Calculated properties

Crystal, Functional, Ga z-coordinate relative to the top atoms of the clean slab (positive towards vacuum) [Å], Shift of Ga from its lattice site [Å], Minimum Ga–Ni interatomic distance [Å], Minimum Ga–Al interatomic distance [Å], Partial charge on Ga from Bader analysis [e], Δr_max (host atoms) [Å]
Ga substituting for one Al atom in the outermost atomic layer of Al-terminated NiAl(100), rev-vdW-DF2, 0.13, 0.13, 2.54, 2.86, -0.11, 0.03